DFT results

WMoSe4, sheet, +0.75% uniaxial strain along a shortest lattice vector / PBE (remark: doubtful: the k-points may have missed a band edge, or a crossing of bands) / electron affinity: 3.78 eV
Hf2Ti2S4TeSe3, sheet, +1.5% uniaxial strain along a shortest lattice vector, other dimensions held / revPBE (remark: doubtful) / electron affinity: 5.24 eV
HfSnS4, sheet / PBEsol / electron affinity: 6.34 eV
GeBi2S2Te2, sheet / HSE06 (remark: doubtful: the step to a band edge, which was taken from another method's bands, may not hold here) / electron affinity: 5.07 eV
WMoTe4, sheet / PBEsol / electron affinity: 3.67 eV
GaSe, sheet / PW91 / electron affinity: 4.08 eV
Bi3SbSe3Te3, sheet / HSE06 / electron affinity: 4.79 eV
GeSb2SeTe3, sheet, +2% biaxial strain in its plane / optB88-vdW (remark: doubtful) / electron affinity: 4.52 eV